Computed values

formula & case & theory & remark & result \\
\hline
amorphous Ta2O5 at 4.7 OH·nm⁻² bearing the O-Ru(EtCp)* species left when Ru(EtCp)(dmpd) reacts with O-H* and loses its dmpd ligand as Hdmpd & H2 adsorbed, surface cell area 1.27 nm², p = 10 Pa & transition-state theory on r2SCAN+rVV10 & not checked against measurements; a bond of the adsorbed molecule is much longer than in the gas; one patch of a glass that a learned potential made; the precursor's own reaction is doubtful; the slab has a lower form & log10 of the equilibrium fractional coverage by the intact molecule, ignoring reactions (250 °C) -6.2 \\
amorphous HfO2 (6.7 OH nm⁻²) with co-adsorbed WCl4 and Cl from WCl5 dissociation & H2 adsorbed, surface cell area 1.19 nm², p = 10 Pa & transition-state theory on optB88-vdW//r2SCAN+rVV10 & not checked against measurements; one patch of a glass that a learned potential made & log10 of the equilibrium fractional coverage by the intact molecule, ignoring reactions (250 °C) -8.4 \\
bare TiN(100) & Mo(CO)6 adsorbed on a full inhibitor layer of pyridine (bound by pyridine → C5H4N* + ½ H2; 4.5 per nm²), less one molecule per cell,, 1.78 nm² cell, gas at 10 Pa & transition-state theory on optB88-vdW//r2SCAN+rVV10 & not checked against measurements; its electronic state is in doubt; with estimated vibrations & log10 of the equilibrium fractional coverage by the intact molecule, ignoring reactions (250 °C) -7.0 \\
Ru(0001), with a quarter layer of O in hcp hollows (2×2) & HfCl4 adsorbed on a full inhibitor layer of aniline (bound by aniline → C6H6N* + ½ H2; 4.0 per nm²), 1.76 nm² cell, gas at 10 Pa & transition-state theory on r2SCAN+rVV10 & not checked against measurements; with estimated vibrations & log10 of the equilibrium fractional coverage by the intact molecule, ignoring reactions (250 °C) -9.3 \\
W(110) with a (2×1) array of threefold-coordinated O adatoms at a coverage of 0.5 ML & HfCl4 adsorbed on a full inhibitor layer of (dimethylamino)trimethylsilane (bound by SiMe3(NMe2) → SiC3H9* + C2H6N*; 1.2 per nm²), surface cell area 1.70 nm², p = 10 Pa & transition-state theory on r2SCAN+rVV10 & not checked against measurements; with estimated vibrations & log10 of the equilibrium fractional coverage by the intact molecule, ignoring reactions (250 °C) 0.0 \\
clean Cu(111) surface & Co(CO)3(NO) adsorbed on a full inhibitor layer of aniline (bound by aniline → C6H6N* + ½ H2; 5.4 per nm²), less one molecule per cell,, surface cell area 1.48 nm², p = 10 Pa & transition-state theory on optB88-vdW//r2SCAN+rVV10 & not checked against measurements; with estimated vibrations & log10 of the equilibrium fractional coverage by the intact molecule, ignoring reactions (250 °C) -9.8 \\
a-SiO2 with an OH site density of 4.1 sites/nm² & MoCl5 adsorbed on a full inhibitor layer of benzoic acid (bound by PhCOOH + OH* → C7H5O2* + H2O; 3.4 per nm²), surface cell area 1.45 nm², p = 10 Pa & transition-state theory on rev-vdW-DF2//r2SCAN+rVV10 & not checked against measurements; one patch of a glass that a learned potential made; the slab has a lower form; with estimated vibrations & log10 of the equilibrium fractional coverage by the intact molecule, ignoring reactions (400 °C) -8.7 \\
amorphous MoO3 with 4.1 OH per nm² (a model of molybdenum's native oxide) & H2O adsorbed on a full inhibitor layer of 3-hexyne (bound by hexyne + H* → C6H11*; 2.7 per nm²), 1.46 nm² cell, gas at 10 Pa & transition-state theory on r2SCAN+rVV10 & this method missed its lab check on layers' densities and losses; one patch of a glass that a learned potential made & log10 of the equilibrium fractional coverage by the intact molecule, ignoring reactions (250 °C) -3.6 \\
β-Si3N4(0001) with 6.0 OH and 6.0 NH per nm², carrying the product of O-H* + Mo(NtBu)2(NMe2)2 → O-Mo(NtBu)2(NMe2)* + HNMe2 & H2 adsorbed, surface cell area 1.50 nm², p = 10 Pa & transition-state theory on rev-vdW-DF2//r2SCAN+rVV10 & not checked against measurements; the precursor's own reaction is doubtful; the slab has a lower form & log10 of the equilibrium fractional coverage by the intact molecule, ignoring reactions (250 °C) -7.4 \\